Experiment gives W2B (I4/mcm) a formation enthalpy of -65.3 kJ/mol (tetragonal C16 CuAl2-type, 298 K).
Task: estimate the DFT-LDA result for W2B (tungsten hemiboride) (space group I4/mcm).
Answer: enthalpy of formation -0.3 eV/atom

Q: What does HSE06 hybrid DFT give for TaSi3Ge4 (space group R3m)?
A: The enthalpy of formation is 0.4 eV/atom.

Q: What does HSE06 hybrid DFT give for InGa3PBi3 (space group Amm2) (remark: doubtful: it includes the strain energy of another functional's geometry)?
A: The enthalpy of formation is 0.0 eV/atom.

Task: estimate the r2SCAN meta-GGA result for RuSnGe (space group F-43m).
Answer: enthalpy of formation 0.1 eV/atom

Task: estimate the r2SCAN+D3(BJ)-ATM+SOC result for SrCaMgPBi (space group Cmc21).
Answer: enthalpy of formation -1.1 eV/atom

Task: estimate the TPSS result for GaAl2Sb3 (space group R3).
Answer: enthalpy of formation -0.1 eV/atom

Q: What does optB88-vdW give for Ga3AlAs2Sb2 (space group P3m1) (remark: doubtful: it includes the strain energy of another functional's geometry)?
A: The enthalpy of formation is -0.2 eV/atom.

Q: What does r2SCAN meta-GGA give for InVNbC (space group P-3m1)?
A: The enthalpy of formation is -0.5 eV/atom.

Task: estimate the HSE06 hybrid DFT result for AlGaCaSe4 (space group Cmcm).
Answer: enthalpy of formation -1.2 eV/atom

Q: What does DFT-LDA give for MgRuIrSn (space group F-43m)?
A: The enthalpy of formation is -0.3 eV/atom.

Q: What does DFT (PBEsol) give for Zr3HfGe2N2 (space group P3m1)?
A: The enthalpy of formation is -1.3 eV/atom.

Task: estimate the WC result for MgCd3Se4 (space group I-42m).
Answer: enthalpy of formation -0.7 eV/atom

Task: estimate the rev-vdW-DF2 result for PdNiV8 (space group Cmmm) (remark: doubtful: it includes the strain energy of another functional's geometry).
Answer: enthalpy of formation -0.1 eV/atom

Q: What does DFT (PBEsol) give for MoW2Ta2 (space group C2/m)?
A: The enthalpy of formation is -0.1 eV/atom.

Q: What does HSE06 hybrid DFT give for ZnGa3Ca2 (space group Cm)?
A: The enthalpy of formation is -0.5 eV/atom.

Task: estimate the DFT (PBEsol) result for Nb2W2Si7Ge (space group I4mm).
Answer: enthalpy of formation -0.5 eV/atom

Q: What does rMS-RPBEl give for GaCu2CaSi (space group I4mm)?
A: The enthalpy of formation is -0.3 eV/atom.

Task: estimate the SevenNet-l3i5 (machine-learned potential) result for RhTa4 (space group I4/m) (remark: doubtful: it relaxed to a cell whose proportions differ from the given one's by over 8%).
Answer: enthalpy of formation -0.2 eV/atom

Q: What does PET-OMAD-S (machine-learned potential) give for PdPt4 (space group R-3m)?
A: The enthalpy of formation is 0.0 eV/atom.

Q: What does rev-vdW-DF2 give for Mo2TaSi3 (space group Amm2)?
A: The enthalpy of formation is -0.1 eV/atom.

Q: What does GAM give for IrSrAs (space group P63/mmc)?
A: The enthalpy of formation is -0.3 eV/atom.

Task: estimate the optB88-vdW result for GeSn4SeTe4 (space group I4mm).
Answer: enthalpy of formation -0.3 eV/atom

Q: What does HSE06 hybrid DFT give for SnHf3S8 (space group P2)?
A: The enthalpy of formation is -1.3 eV/atom.

Q: What does optB86b-vdW give for PN2F5 (space group P1) (remark: doubtful: it includes the strain energy of another functional's geometry)?
A: The enthalpy of formation is -2.0 eV/atom.

Task: estimate the MS-B86bl result for RhMnBaP2 (space group I-4m2).
Answer: enthalpy of formation -0.8 eV/atom

Q: What does HSE06 hybrid DFT give for Cu2InYTe4 (space group P2/m)?
A: The enthalpy of formation is -0.7 eV/atom.

Q: What does DFT (PBEsol) give for TiGeO4 (space group Pmn21)?
A: The enthalpy of formation is -2.4 eV/atom.

Task: estimate the DFT-LDA result for Ta4Hf4SiGe3 (space group Amm2) (remark: doubtful: it includes the strain energy of another functional's geometry).
Answer: enthalpy of formation -0.6 eV/atom

Task: estimate the WC result for Sb2AlAs3 (space group P-3m1).
Answer: enthalpy of formation 0.0 eV/atom

Task: estimate the PET-OMat-S (machine-learned potential) result for Fe2WZr (space group P4/mmm).
Answer: enthalpy of formation 0.0 eV/atom

Experimentally, SnAu (hexagonal, P63/mmc) has a formation enthalpy of -0.158 eV/atom (298 K).
Task: estimate the r2SCAN meta-GGA result for SnAu (space group P21/m).
Answer: enthalpy of formation -0.1 eV/atom

Task: estimate the r2SCAN+rVV10 result for NiCoLa2Se6 (space group R-3).
Answer: enthalpy of formation -1.2 eV/atom